Simulation summary

| crystal | system | method | remark | In 1s binding energy shift without final-state effects, relative to the In average in the defect-free film [eV] | initial-state ΔBE(In 1s) vs. the same atom without the defect [eV] |
|---|---|---|---|---|---|
| a-InGaZnO4 (low density, 5.53 g/cc) | In atom (bonded to 5 O; 3.74 Å from the defect) at an O vacancy holding one H (charge +1; as H on metal; the missing O was bonded to 3 Ga and 1 Zn; nearest metals Ga at 2.1 Å, Zn at 2.2 Å, Ga at 2.4 Å, Ga at 2.5 Å and Ga at 3.1 Å) | r2SCAN meta-GGA | not checked against measurements; a learned potential made the glass; the structure isn't a minimum in HSE06; without the cell's charged background, about 0.2 eV higher per unit of positive charge; with the core hole its sign may differ | 0.20 | 0.20 |